Computed values

[PET-OMAD-S (machine-learned potential)] Ge8S3Te5 [Cm], neutral Te vacancy (site 3 of 3), 32-atom cell, from the pure elements: formation energy = 1.9 eV
[vdW-DF3-opt1] tetragonal Ir3Si [I4/mcm, #140], vanadium substituting for silicon, 1 of 8 replaced: near-Fermi-level density of states (DOS, window half-width ≈ 0.4 eV) = 0.580 states/eV per atom
[HSE06] Ta2Te3, iodine substituting for tellurium (site 1 of 3) in a sheet, 1 of 18 replaced: substitution energy E_sub = 0.6 eV
[BLYP] YPdBi2 [P4/nmm] (remark: doubtful: it includes the strain energy of another functional's geometry): formation energy = -0.5 eV/atom
[PBEsol] wolframite-type scandium niobate [P2/c, #13], gadolinium substituting for niobium, 1 of 4 replaced: M_tot per cell = 5 μ_B, largest atomic spin magnetic moment = 6.571 μ_B
[vdW-DF2] Zr2V3Cr [R-3m], Ta substituting for Zr, 1 in 8: near-Fermi-level density of states (DOS, window half-width ≈ 0.4 eV) = 1.334 states/eV per atom
[HSE06] CaHgSn, (10-10) surface slab, about 8 Å thick, with cadmium in place of the outermost mercury: calculated band gap = 0.0 eV
[r2SCAN+SOC] monoclinic Be2Zn3SSe4 [Cm, #8], neutral sulfur self-interstitial, 30-atom simulation cell, with respect to the elemental phases (remark: doubtful: it includes the strain energy of another functional's geometry): formation energy = 1.5 eV